- orthorhombic AlNi5P2 (space group Immm, no. 71): DFT-r2SCAN average Bader volume of Ni 11.9 Å³, average Bader volume of Al 7.3 Å³, average Bader volume of P 13.6 Å³
- monoclinic AsCdFO2 (space group P21/m, no. 11): DFT-r2SCAN average Bader volume of Cd 14.8 Å³, average Bader volume of As 17.4 Å³, average Bader volume of O 12.8 Å³, average Bader volume of F 15.5 Å³
- monoclinic BaCrO8P2 (space group C2/m, no. 12): r2SCAN+U average Bader volume of Ba 24.7 Å³, average Bader volume of Cr 6.7 Å³, average Bader volume of P 2.8 Å³, average Bader volume of O 15.0 Å³
- La6SnP2Se3 (space group C2/m): r2SCAN+rVV10 average Bader volume of La 23.4 Å³, average Bader volume of Sn 40.6 Å³, average Bader volume of P 33.4 Å³, average Bader volume of Se 34.4 Å³
- CaCu (space group Pnma): DFT-r2SCAN average Bader volume of Ca 16.3 Å³, average Bader volume of Cu 30.8 Å³
- rhombohedral F6KP (space group R-3, no. 148): DFT-r2SCAN average Bader volume of K 19.1 Å³, average Bader volume of P 2.1 Å³, average Bader volume of F 13.7 Å³
- orthorhombic BaKO4V (space group Pnma, no. 62): DFT-r2SCAN average Bader volume of K 19.7 Å³, average Bader volume of Ba 23.7 Å³, average Bader volume of V 7.4 Å³, average Bader volume of O 17.0 Å³
- orthorhombic B3CsGeO7 (space group Pna21, no. 33): DFT-r2SCAN average Bader volume of Cs 37.1 Å³, average Bader volume of Ge 7.6 Å³, average Bader volume of B 1.5 Å³, average Bader volume of O 16.4 Å³
- orthorhombic Ca3Ru (space group Cmcm, no. 63): r2SCAN+rVV10 average Bader volume of Ca 20.1 Å³, average Bader volume of Ru 56.4 Å³
- Ca8Fe5Al3O20 (space group P1): r2SCAN+U average Bader volume of Ca 11.4 Å³, average Bader volume of Fe 9.5 Å³, average Bader volume of Al 3.2 Å³, average Bader volume of O 14.0 Å³
- cubic Ca3Pb (space group Pm-3m, no. 221): DFT-r2SCAN average Bader volume of Ca 18.3 Å³, average Bader volume of Pb 61.6 Å³
- monoclinic FLaMoO4 (space group C2/m, no. 12): DFT-r2SCAN average Bader volume of La 18.1 Å³, average Bader volume of Mo 11.4 Å³, average Bader volume of F 17.7 Å³, average Bader volume of O 18.1 Å³
- monoclinic Cr2Rb2S6U (space group C2/m, no. 12): r2SCAN+rVV10 average Bader volume of Rb 27.3 Å³, average Bader volume of Cr 10.0 Å³, average Bader volume of U 19.1 Å³, average Bader volume of S 28.2 Å³
- orthorhombic Fe6Ga6Mg (space group Immm, no. 71): DFT-r2SCAN average Bader volume of Mg 5.9 Å³, average Bader volume of Fe 12.8 Å³, average Bader volume of Ga 16.5 Å³
- orthorhombic VZn (space group Cmme, no. 67): DFT-r2SCAN average Bader volume of V 12.5 Å³, average Bader volume of Zn 14.4 Å³
- cubic BaGaSr3 (space group Pm-3m, no. 221): DFT-r2SCAN average Bader volume of Ba 66.9 Å³, average Bader volume of Sr 33.6 Å³, average Bader volume of Ga 91.5 Å³
- hexagonal Ga3Ge (space group P63/mmc, no. 194): DFT-r2SCAN average Bader volume of Ga 17.5 Å³, average Bader volume of Ge 20.1 Å³
- orthorhombic GdIn (space group Pmmm, no. 47): DFT-r2SCAN average Bader volume of Gd 21.4 Å³, average Bader volume of In 32.5 Å³
- orthorhombic IrPd2Zn8 (space group Immm, no. 71): DFT-r2SCAN average Bader volume of Ir 20.4 Å³, average Bader volume of Pd 18.0 Å³, average Bader volume of Zn 12.6 Å³
- Sr2ZnAs2 (space group Cmc21): r2SCAN+rVV10 average Bader volume of Sr 20.2 Å³, average Bader volume of Zn 17.3 Å³, average Bader volume of As 38.2 Å³
- monoclinic ordered Hg0.2Cd0.8O (space group C2/m, no. 12): DFT-r2SCAN average Bader volume of Hg 17.2 Å³, average Bader volume of Cd 13.9 Å³, average Bader volume of O 12.0 Å³
- monoclinic Au2ClCs6F3 (space group C2/m, no. 12): r2SCAN+rVV10 average Bader volume of Cs 36.5 Å³, average Bader volume of Au 38.0 Å³, average Bader volume of Cl 37.8 Å³, average Bader volume of F 18.6 Å³
- trigonal Br4Cl3SeTi3 (space group P3, no. 143): r2SCAN+U+rVV10 average Bader volume of Ti 10.2 Å³, average Bader volume of Se 32.6 Å³, average Bader volume of Br 32.7 Å³, average Bader volume of Cl 29.5 Å³
- monoclinic ScSe3Tl3 (space group P21/m, no. 11): r2SCAN+rVV10 average Bader volume of Tl 33.1 Å³, average Bader volume of Sc 10.9 Å³, average Bader volume of Se 30.7 Å³
- triclinic CoPtSc3 (space group P-1, no. 2): DFT-r2SCAN average Bader volume of Sc 11.8 Å³, average Bader volume of Co 23.1 Å³, average Bader volume of Pt 33.4 Å³
- Ba3Si4 (space group Immm): DFT-r2SCAN average Bader volume of Ba 29.7 Å³, average Bader volume of Si 27.7 Å³
- orthorhombic Bi2O3 (space group Fdd2, no. 43): DFT-r2SCAN average Bader volume of Bi 20.8 Å³, average Bader volume of O 15.6 Å³
- trigonal AcNi2PaSi2 (space group P-3m1, no. 164): DFT-r2SCAN average Bader volume of Ac 25.6 Å³, average Bader volume of Pa 19.9 Å³, average Bader volume of Ni 16.3 Å³, average Bader volume of Si 20.3 Å³
- hexagonal Al3CoLu2 (space group P63/mmc, no. 194): DFT-r2SCAN average Bader volume of Lu 15.8 Å³, average Bader volume of Co 22.2 Å³, average Bader volume of Al 17.5 Å³
- Ca3Zn4In2 (space group C2/m): DFT-r2SCAN average Bader volume of Ca 14.8 Å³, average Bader volume of Zn 24.6 Å³, average Bader volume of In 32.1 Å³
- MoCr2Ge (space group P42/mmc): DFT-r2SCAN average Bader volume of Mo 15.5 Å³, average Bader volume of Cr 11.8 Å³, average Bader volume of Ge 16.6 Å³
- C8H4K2O4 (space group P21/c): r2SCAN+rVV10 average Bader volume of K 19.7 Å³, average Bader volume of H 6.3 Å³, average Bader volume of C 9.4 Å³, average Bader volume of O 17.6 Å³